crystal	case	theory	remark	result
molybdenum atom replacing aluminum at the Σ3 [1$\bar{1}$0](112) symmetric tilt grain boundary in RuAl of CsCl type	most stable site, solute coverage of 1 atom per 0.87 nm²	r2SCAN meta-GGA	the host has moments that may be an artifact	minimum Mo-Ru distance from the solute 2.52 Å; minimum Mo-Al distance from the solute 3.01 Å; Q$_{Bader}$(Mo solute) 0.84 e; Voronoi atomic volume of segregated Mo 13.8 Å3
Mo at the Ru(0001)/TiN(111) coincidence interface with Ti-terminated TiN	most stable site, solute coverage 1 atom per 1.01 nm², 16:13 coincidence cell, 13.9° rotation, TiN strained 0.3% and 0.3%	r2SCAN meta-GGA	an idealized interface, with no sites tried inside the TiN	minimum Mo-Ru distance from the solute 2.63 Å; Q$_{Bader}$(Mo solute) 0.86 e; Hirshfeld magnetic moment of the Mo solute 0.00 μB; Voronoi atomic volume of segregated Mo 13.7 Å3